DFT results

vdW-DF3-opt1 predicts that RbCdP (space group P6_3/mmc, hexagonal) has an atomic volume of 29 A^3/atom.
DFT (PBEsol) predicts that Rb2NaLiZn2Se4 (space group C222, orthorhombic) has an electron effective mass of 0.18 m_0.
PET-MAD-S 1.6 (machine-learned potential) gives CsNa2Bi (space group R-3m, rhombohedral) an elastic constant C44 of 6.66 GPa, a Poisson's ratio from the Hill-averaged bulk and shear moduli of 0.177, a longitudinal sound speed in the polycrystalline material of 2.416 km/s, a transverse sound velocity vt of the polycrystalline aggregate of 1.514 km/s and a Debye temperature from elastic constants of 145.8 K.
r2SCAN meta-GGA gives MgYAlSn2 (space group P3m1, trigonal) (with the lattice vectors of MgYAlGe2) a mean NN distance of 2.695 Å and a mean Sn-site bond distance (CN = 7) of 2.781 Å.
r2SCAN+rVV10 predicts that Sc2AgGa3 (space group P3m1) has an atomic volume of 18 A^3/atom.
PET-OMat-S (machine-learned potential) predicts that Fe2Mn3Ni (space group C2/m, monoclinic) (remark: not the ground state) has a polycrystalline shear modulus in the Voigt-Reuss-Hill approximation of 116.5 GPa, a Hill-averaged Young's modulus of 264.4 GPa, a Poisson's ratio from the Hill-averaged bulk and shear moduli of 0.135, a longitudinal sound speed in the polycrystalline material of 5.639 km/s, a transverse sound velocity vt of the polycrystalline aggregate of 3.665 km/s and a Debye temperature from elastic constants of 543.1 K.
HSE06 hybrid DFT predicts that KInO2 (space group P6_3/mmc, hexagonal) (under biaxial strain of +1% in the (11-20) plane) has a calculated electronic band gap of 3.6 eV.
GW (G0W0 from r2SCAN) predicts that Ga2O3 (space group Pbcn) (+2% uniaxial strain along [001]) has a calculated lowest direct band-gap energy E_dir of 4.633 eV. Measurements on unstrained Ga2O3 (β, C2/m) find a smallest direct gap of 4.9 eV (ARPES).
TM predicts that Ag3Al5 (space group Fmm2, orthorhombic) has a calculated electronic band gap of 0.0 eV.
SCAN+rVV10 predicts that ZrSn2S3Se3 (space group P3m1) (+0.75% uniaxial strain along [11-20]) has a calculated electronic band gap of 0.8 eV.
MS-PBEl predicts that MgScHf2N (space group P4/mmm, tetragonal) has an enthalpy of formation of -0.7 eV/atom.
r2SCAN meta-GGA predicts that Be2ZnSe2Te (space group I-4m2, tetragonal) has a calculated electronic band gap of 2.6 eV.